DFT results

formula; space group; case; method; result; expt.
{Y9Lu3}[Ga8](Al12)O48:Ce; -; -; VASP (LDA); "cell constant of the host material (a) 11.976 Å; photon energy of the emitted light 2.456 eV; phonon-induced line width at 300 K 229 meV"; -
ClOTi; No. 59; -; r2SCAN+D4; "maximum atomic magnetic moment μ_max 0.65 Bohr magnetons; saturation magnetization 0.00 T; energy of the lowest non-ferromagnetic order relative to the ferromagnetic state -24.6 meV per magnetic atom"; -
tetragonal O3PbTi(100) surface; No. 99; -; band alignment in G0W0 (on r2SCAN's bands); "E_vac − E_VBM (G0W0, lowest-energy surface) 6.11 eV; electron affinity from one-shot GW 2.75 eV"; O3PbTi (P4mm): ionisation energy = 6.9 eV (valence band maximum relative to vacuum)
ThOs2; Fd-3m; (111) surface; DFT (PBE); E_surf 2.00 J m-2; -